Computed values

HSE06 run on regular C-C bond site near the 4H-SiC/SiO2 interface (polar (0001)/(000-1) faces, model 4), 1.1 Å into the 4H-SiC from interface 1, the Si face, (0001), of 4H-SiC against SiO2, total charge 0, reaction: C-C + NH3 → C-NH2 + H-C (remark: one path at one site in one model; not checked against measurements) finished: initial-state energy on the reaction path, measured from the bare neutral site and isolated NH3 = 0.77 eV, energy at the top of the minimum-energy path relative to the unreacted neutral site and isolated NH3 = 4.06 eV, energy of the final state with respect to the neutral site plus free NH3 = 1.99 eV
RPBE run on an O vacancy near the interface of amorphous SiO2 on amorphous InGaZnO4 (model 2), 5.4 Å into the amorphous SiO2 from interface 1, total charge 0, reaction: Si-Si + NH3 → Si-NH2 + H-Si (remark: one path at one site in one model; not checked against measurements) finished: initial-state energy on the reaction path, measured from the bare neutral site and isolated NH3 = 0.13 eV, energy at the top of the minimum-energy path relative to the unreacted neutral site and isolated NH3 = 2.34 eV, energy of the final state with respect to the neutral site plus free NH3 = 0.67 eV
r2SCAN run on a regular Si-Si bond near the interface of SiO2 on Si(001), 0.2 Å into the amorphous SiO2 from interface 2, total charge 0, reaction: Si-Si + NH3 → Si-NH2 + H-Si (remark: one path at one site in one model; the bonds that change differ from those named; not checked against measurements) finished: initial-state energy on the reaction path, measured from the bare neutral site and isolated NH3 = -0.19 eV, energy at the top of the minimum-energy path relative to the unreacted neutral site and isolated NH3 = 2.74 eV, energy of the final state with respect to the neutral site plus free NH3 = 1.92 eV